Calculated properties

[r²SCAN+rVV10//rev-vdW-DF2] reaction Ir(C2H4)2(acac)* → Ir(C2H4)2* + acac* on Ir(211) precovered with 1.6 acac per nm², 1.82 nm² cell, acac: acetylacetonate (remark: the same calculation in rev-vdW-DF2 missed its lab check on clean surfaces' barriers; the layer has a lower arrangement that the search missed; the layer rearranges into a higher form than its reference, and a lower one may exist; the search may have missed a lower arrangement of the layer; DFT didn't follow the whole path): activation energy from the adsorbed reactant = 0.12 eV, Ea,app (from the gas-phase reactant) = -2.62 eV, change in transition-state energy from the clean surface, with both energies relative to the gas = 1.13 eV
[RPBE//rev-vdW-DF2] the reaction NiCl2* → NiCl* + Cl* on Al/Ni-terminated NiAl(110) precovered with 12.8 H per nm², 0.94 nm² cell (remark: the layer rearranges into a higher form than its reference, and a lower one may exist; the barrier may be too high, as the path starts above the reactants' lowest state; the saddle has no imaginary mode on a rigid slab): activation energy from the adsorbed reactant = 0.39 eV